Computed values

Zr₃GeP in Cmcm was studied in HSEsol, where its average DOS within approximately ±0.2 eV of the Fermi level equals 0.476 states/eV per atom.

Within GGA-PBEsol, D019 Fe₃Ga (remark: doubtful) is found to have an average DOS within approximately ±0.2 eV of the Fermi level of 0.759 states/eV per atom and a spin polarisation of the electronic states near the Fermi level of 8.77 %.

Co4Al3Ge in Pmmm (-3% uniaxial strain along [001], other dimensions held) was studied in r2SCAN meta-GGA, where its average DOS within approximately ±0.2 eV of the Fermi level equals 0.375 states/eV per atom, its spin polarisation of the electronic states near the Fermi level equals 60.60 % and its largest on-site spin moment equals 0.595 μB.

Y₂WMoSi₂C in Cm (uniaxial strain ε = -1% along [001]) was studied in r2SCAN meta-GGA, where its average DOS within approximately ±0.2 eV of the Fermi level equals 0.241 states/eV per atom, its E_strain equals 0.964 meV/atom and its σ (uniaxial, tension positive) equals -1.698 GPa.

4H-Ag in P63/mmc (+2% uniaxial strain along [11-20], other dimensions held) was studied in DFT-LDA, where its average DOS within approximately ±0.2 eV of the Fermi level equals 0.282 states/eV per atom, its mean magnitude of the group velocity on the Fermi surface equals 13.52 10⁵ m/s, its E_strain equals 3.648 meV/atom and its σ (uniaxial, tension positive) equals 3.248 GPa.

Within r2SCAN+rVV10, LaNiAl in C2/m is found to have an average DOS within approximately ±0.2 eV of the Fermi level of 0.446 states/eV per atom.

Cd₃NbAu₄ in P4/mmm was studied in GGA-PBEsol, where its average DOS within approximately ±0.2 eV of the Fermi level equals 0.420 states/eV per atom, its GH equals 31.14 GPa, its Hill Young's modulus EH equals 86.66 GPa, its single-crystal elastic constant C11 equals 158.5 GPa, its single-crystal elastic constant C12 equals 119.7 GPa and its single-crystal elastic constant C13 equals 121.7 GPa.

Hf₃Te₄ in C2/m (pressurized to 4.5 GPa) was studied in r2SCAN meta-GGA, where its average DOS within approximately ±0.2 eV of the Fermi level equals 0.411 states/eV per atom.